First-principles data

rhombohedral Ti15S28 in R32 was studied in r2SCAN+rVV10, where its formation energy equals -1.53 eV per atom. Within DFT-r2SCAN, rhombohedral Co4AlGe3 in R3 is found to have a volume of 12.1 Å³ per atom. LiBa24Sb6I29 in Cm was studied in HSEsol, where its volume equals 47.5 Å³ per atom. trigonal BaZn3S4 in P3121 was studied in r2SCAN+rVV10, where its volume equals 22.4 Å³ per atom. Within DFT-r2SCAN, the neutral N vacancy (V(N)) in orthorhombic InSi2N3 in Cmc21 is found to have a change of the net moment by a vacancy of 1 μB. the tetragonal NdNi2Ge2(103) surface in I4/mmm (non-spin-polarized) was studied in DFT-r2SCAN, where its work function equals 4.03 eV. YNi4Ga in Cmmm was studied in DFT-r2SCAN, where its density equals 7.90 g/cm³, its energy above competing phases equals -28 meV/atom, its cohesive energy equals 4.73 eV/atom and its states at Fermi level equals 0.47 per eV per atom. He in an interstitial position (He(i)) in tetragonal KTa8C8 in I4/mmm was studied in DFT-r2SCAN, where its binding energy of one added He atom equals -0.72 eV, its volume that one added He atom takes up equals 1.0 Å³ and its change of the cell's net moment with one He atom added equals 0.00 μB. Within r2SCAN+rVV10, the (100) surface of B5AsP4 in I-4 is found to have a surface energy of 2.20 J/m². the monoclinic Sc6Ta2C7(11-2) surface in C2/m was studied in DFT-r2SCAN, where its surface energy equals 1.42 J/m². CsBaHf6N9 in P312 was studied in DFT-r2SCAN, where its shear modulus equals 74 GPa and its Young's modulus equals 189 GPa. Within r2SCAN+rVV10, Sc11Te16 in C2/m is found to have a mean surface energy of the equilibrium shape of 0.44 J/m², a share of the equilibrium shape on its main form of face of 38 %, a flatness of the equilibrium shape of 1.78, an elongation of the equilibrium shape of 1.04, a sphericity of the equilibrium shape of 0.82 and a formation energy of a 5 nm particle of -1.297 eV per atom.